Computed values

Compound  Space group  Method  Mean interatomic distance between gallium and its 5 nearest neighbouring atoms [Å]  Mean interatomic distance between lead and its 5 nearest neighbouring atoms [Å]
Ba₂Ag₂Zn₄GaPb  #5  DFT-r2SCAN  2.603  2.927